| Formula | Space group | System | Functional | Remark | Result |
|---|---|---|---|---|---|
| FeGa3 | P42/mnm | N substituting for Ga (3-fold site), 1 in 24 | PET-OMat-S (machine-learned potential) | - | substitution energy 2.71 eV |
| Y6Ag4AlGa | I4/mmm | - | PET-OMat-S (machine-learned potential) | - | volume 23.9 Å³ per atom |
| SrPdAuAs2 | P4/nmm, No. 129 | - | r2SCAN meta-GGA | - | density of states within about 0.2 eV of the Fermi level 0.288 states/eV per atom |
| SrY2Al9 | R-3m, No. 166 | neutral Sr-site vacancy, 48-atom simulation cell | r2SCAN meta-GGA | - | mean outward shift of the defect site's first shell of neighbours -0.082 Å; largest shift of a host atom 0.350 Å |
| RuPtAgAl | F-43m, No. 216 | neutral Al on the Ag site, 32-atom simulation cell | r2SCAN meta-GGA | - | mean outward shift of the defect site's first shell of neighbours -0.109 Å; largest shift of a host atom 0.142 Å |
| Ta2WVS8 | P3m1, No. 156 | - | rVV10 | - | lattice constant a 3.292 Å; lattice constant c 24.60 Å |
| Ag8Ga | I4/mmm, No. 139 | (100) slab, 8.5-Å-thick slab | r2SCAN+SOC | - | density of states within about 0.2 eV of the Fermi level 0.335 states/eV per atom |
| Hf3ZrTaS10 | P3m1, No. 156 | neutral S-site vacancy (site 4 of 10), 45-atom simulation cell | r2SCAN+D3(BJ) | - | mean outward shift of the defect site's first shell of neighbours 0.410 Å; largest shift of a host atom 0.437 Å |
| Pt2Au | I4/mmm, No. 139 | (100) slab, 4.2-Å-thick slab | DFT (PBEsol) | - | work function 5.29 eV |
| In3Ga4P6As | Imm2, No. 44 | Se replacing P (site 3 of 6), site fraction 1/12 | DFT-LDA | doubtful: it includes the strain energy of another functional's geometry | substitution energy 0.50 eV |
| Zr3Pt5 | P4/mmm, No. 123 | Y replacing Zr (14-fold site), site fraction 1/12 | r2SCAN meta-GGA | doubtful | substitution energy 0.14 eV |
| SrRuSb2 | P4/nmm, No. 129 | - | v2-sregTM | doubtful | density of states within about 0.2 eV of the Fermi level 0.412 states/eV per atom |
| Hf2ZrS2Se4 | C2/m, No. 12 | 2D sheet, 2 ML | DFT-LDA | - | ionization energy 5.91 eV |
| Mg6La2Si3 | P31m, No. 157 | neutral Si-site vacancy, 66-atom simulation cell | SG4 | - | density of states within about 0.4 eV of the Fermi level 0.294 states/eV per atom |
| Sc3As2Te | I4/mmm | neutral Sc interstitial, 30-atom cell | BEEF-vdW | - | density of states within about 0.4 eV of the Fermi level 0.563 states/eV per atom |
| Rb3OI | Pm-3m | - | DFT (PBEsol) | - | calculated widest gap near the Fermi level 0.557 eV; calculated gap between filled and empty levels 0.557 eV |
| Sr3Cu2Ge3 | Cmcm, No. 63 | - | r2SCAN+D3(BJ) | - | density of states within about 0.4 eV of the Fermi level 0.483 states/eV per atom |
| ordered Zr0.5Ti0.5Se2 | P2/m, No. 10 | W replacing Ti, site fraction 1/4 | optB86b-vdW | doubtful: it includes the strain energy of another functional's geometry | substitution energy 2.99 eV |
| CaMg2Cu2 | I4/mmm, No. 139 | - | r2SCAN meta-GGA | - | volume 20.4 Å³ per atom |
| Rb3BAs2 | C2/c, No. 15 | (110) slab, 6.5-Å-thick slab | r2SCAN meta-GGA | - | ionization energy 2.70 eV |
| HfTaNbWC4 | Cm | - | vdW-DF-cx | - | volume 11.1 Å³ per atom |
| ordered In0.625Al0.375As | P222, No. 16 | - | HISS | - | calculated widest gap near the Fermi level 1.558 eV; calculated gap between filled and empty levels 1.558 eV |
| V3N2 | R-3c, No. 167 | (0001) slab, 9.4-Å-thick slab | r2SCAN meta-GGA | - | mean distance to the nearest neighbour 1.912 Å; distance between the film's outermost nuclei 8.827 Å; shortest distance between two atoms 1.845 Å |
| LaScSe2 | R-3m, No. 166 | (11-20) slab, 7.9-Å-thick slab | DFT-LDA | - | density of states within about 0.2 eV of the Fermi level 0.711 states/eV per atom |
| GdSI | Pmmn, No. 59 | 2D sheet, 2 ML | rVV10 | - | ionization energy 6.51 eV |
| CdPd8Te6 | Pm, No. 6 | intermediate pair | r2SCAN meta-GGA | - | density of states within about 0.4 eV of the Fermi level 0.470 states/eV per atom; interaction energy of the pair (negative for attraction) -0.028 eV |
| Be2CdSe3 | Fdd2, No. 43 | (010) slab, 5.8-Å-thick slab | HSE06 hybrid DFT | - | surface energy 0.40 J/m² |
| Ti2WMn3 | P4/mmm, No. 123 | - | DFT (PBEsol) | - | density of states within about 0.4 eV of the Fermi level 0.678 states/eV per atom; spin polarisation near the Fermi level -16.05 %; largest spin moment on one atom 0.502 μB |
| ilmenite-type MgGeO3 | R-3 | Ru substituting for Ge, 25% Ru | DFT (PBEsol) | - | net spin moment of the cell 1.999 μB; largest spin moment on one atom 1.442 μB |
| ordered ZnS0.25Se0.5Te0.25 | R3m, No. 160 | (11-20) slab, 4.0-Å-thick slab | rev-vdW-DF2 | doubtful: it includes the strain energy of another functional's geometry | surface energy 0.34 J/m² |
| In2B2PAs3 | Cm, No. 8 | - | PET-OMat-S (machine-learned potential) | - | bulk modulus 76 GPa |
| TiWSi4 | C2/m | - | r2SCAN meta-GGA | - | shortest distance between two atoms 2.388 Å |